Ge1 In1 Lu2 in Amm2, #38 / AM05 / cell volume per atom 23.1 Å^3/atom